When an O atom (bonded to 3 In and 1 Zn; 3.64 Å from the defect) at interstitial H (charge -1; as a hydroxyl; nearest metals Ga at 2.7 Å, In at 2.8 Å, In at 2.8 Å, Zn at 2.9 Å and In at 2.9 Å) in am-InGaZnO4 is calculated with HSE06 on r2SCAN geometries (remark: such values missed their lab check; a learned potential made the glass; it may ionize in a larger cell; metals trap two of the electrons, and in HSE06 such forms are almost never as stable as charge +1), the nuclear quadrupole coupling constant C_Q of ¹⁷O is 2.21 MHz.
When an O atom (bonded to 2 In and 1 Ga at 1.85 to 2.09 Å) in amorphous 1:3:2 indium-gallium-zinc oxide (defect-free quenched configuration #4) is calculated with r2SCAN with semicore states (remark: such values missed their lab check; a learned potential made the glass), the nuclear quadrupole coupling constant C_Q of ¹⁷O is 4.44 MHz.